Na8BeAl4Si7O24Cl2(110) surface (space group P-4) / r²SCAN / surface energy per unit area 0.9 J/m²
La3ZnRhS7(12-31) surface (space group P63) / r²SCAN (remark: may be polar) / surface energy per unit area 0.8 J/m²
K3NO4 (space group Pnma), (001) surface / r²SCAN (remark: may be polar) / surface energy per unit area 0.4 J/m²
NiAs-type titanium monoantimonide(20-23) surface (space group P63/mmc) / r²SCAN / surface energy per unit area 1.1 J/m²
Ti4ON(111) surface (space group Fdd2) / r²SCAN / surface energy per unit area 2.0 J/m²
Ta8Mo (space group I4/mmm), (310) surface / r²SCAN / surface energy per unit area 2.8 J/m²
ilmenite-type ZnMnO3(0001) surface / r²SCAN / surface energy per unit area 0.7 J/m²
indium monoxide(100) surface (space group I4/mmm) / r²SCAN / surface energy per unit area 0.8 J/m²